DFT results

With HSE06 hybrid DFT, we obtain for the ordered Ge0.25Si0.75(001) surface [Pmmn] (hydrogen-terminated film, 21.9 Å thick) (remark: doubtful: the cell's symmetry or starting geometry may have kept it from a lower structure) a surface energy referenced to the bulk and molecular H2 of 0.578 J m⁻².
With r2SCAN meta-GGA, we obtain for the (100) surface of Ge3Si2C [I-4m2] (3.7 Å film, hydrogen-capped) a surface energy referenced to the bulk and molecular H2 of -0.118 J m⁻².
With DFT (PBEsol), we obtain for the 4H-germanium(10-11) surface (hydrogen-terminated film, 4.2 Å thick) a surface energy referenced to the bulk and molecular H2 of 0.391 J m⁻².
Calculations on the (010) surface of Si2GeSn [Fmm2] (4.8 Å film, hydrogen-capped) with PET-OMAD-S (machine-learned potential) yield a surface energy referenced to the bulk and molecular H2 of 0.235 J m⁻².
Calculations on the (001) surface of SiSn [I213] (14.3 Å film, hydrogen-capped) with PET-OMat-S (machine-learned potential) yield a surface energy referenced to the bulk and molecular H2 of 0.045 J m⁻².
Calculations on the Ge2 Si1 Sn3(100) surface [I-4m2] (hydrogen-terminated film, 6.5 Å thick) with DFT (PBEsol) yield a surface energy referenced to the bulk and molecular H2 of 0.382 J m⁻².
Calculations on the silicon(010) surface [P21/m] (hydrogen-terminated film, 11.5 Å thick) with PET-OMAD-S (machine-learned potential) yield a surface energy referenced to the bulk and molecular H2 of 0.099 J m⁻².
With r2SCAN+D3(BJ)+SOC, we obtain for the Ge2 Sn1(001) surface [I41/amd] (hydrogen-terminated film, 13.5 Å thick) (remark: doubtful: it includes the strain energy of another functional's geometry) a surface energy referenced to the bulk and molecular H2 of 0.580 J m⁻².
With SevenNet-0+D3(BJ) (machine-learned potential), we obtain for the (010) surface of Sn2GeSi [P21/m] (6.4 Å film, hydrogen-capped) a surface energy referenced to the bulk and molecular H2 of 0.334 J m⁻².
With HSE06 hybrid DFT, we obtain for the ordered Sn0.5Ge0.5(10-10) surface [P63/mmc] (hydrogen-terminated film, 11.2 Å thick) (remark: doubtful: it includes the strain energy of another functional's geometry) a surface energy referenced to the bulk and molecular H2 of 0.336 J m⁻².
Calculations on the Ge1 Si5(010) surface [P21/m] (hydrogen-terminated film, 3.9 Å thick) with mBEEF (remark: doubtful: it includes the strain energy of another functional's geometry) yield a surface energy referenced to the bulk and molecular H2 of 0.080 J m⁻².
Calculations on the Ge1 Si4 Sn1(100) surface [I-4m2] (hydrogen-terminated film, 8.0 Å thick) with r2SCAN meta-GGA yield a surface energy referenced to the bulk and molecular H2 of 0.188 J m⁻².